* AgSiP (R3m): r2SCAN position of the strongest infrared absorption band 473 cm⁻¹, intensity of the strongest IR band 250 km/mol, total infrared intensity 324 km/mol, ωLO,max 531 cm⁻¹
* palmierite-type Ba3Nb2O8 (R-3m, rhombohedral): r2SCAN (remark: has imaginary modes) ion-clamped dielectric constant 3.56, real part of the refractive index 1.89, birefringence Δn 0.030, R (below Eg) 0.094, electronic polarizability 24.9 Å³ per formula unit, ωLO,max 873 cm⁻¹
* InAsSe3 (Cmc2_1, orthorhombic): r²SCAN+rVV10 enthalpy of formation -0.4 eV atom⁻¹
* TaVO5 (P2_1/c, monoclinic), holes: r²SCAN with spin–orbit coupling (PF/τ)_max (300 K) 12 ×10¹⁰ W/(m K² s), (PF/τ)_max (600 K) 17 ×10¹⁰ W/(m K² s), (PF/τ)_max (900 K) 18 ×10¹⁰ W/(m K² s)
* Sc2CoAl4Ge2 (I4/mmm, tetragonal): r2SCAN temperature coefficient of resistivity at room temperature 0.38 % per K, electrical resistivity at 77 K 2.6 μΩ cm, resistivity of a 8 nm nanowire along the most favorable of the three axes at room temperature 36 μΩ cm, electronic mean free path λ at room temperature weighted by contribution to the current 13 nm, Drude lifetime τD at room temperature 23 fs, electronic contribution to the thermal conductivity at room temperature (Wiedemann–Franz law) 32 W/(m·K)
* GaAlP2S8 (P222, orthorhombic): r²SCAN+rVV10 and r²SCAN position of the strongest infrared absorption band 451 cm⁻¹, intensity of the strongest IR band 1381 km/mol, total infrared intensity 3746 km/mol, ωLO,max 597 cm⁻¹
* SnSbAsSe (R3m, rhombohedral): r²SCAN+rVV10 and r²SCAN position of the strongest infrared absorption band 155 cm⁻¹, intensity of the strongest IR band 239 km/mol, total infrared intensity 303 km/mol, ωLO,max 255 cm⁻¹
* Ba2OS (Pmn2_1, orthorhombic): r2SCAN NLO coefficient d_powder 5.58 pm/V, largest nonlinear optical coefficient d with fundamental and second harmonic polarised in the same direction 12.9 pm/V, Miller δ 0.159 pm/V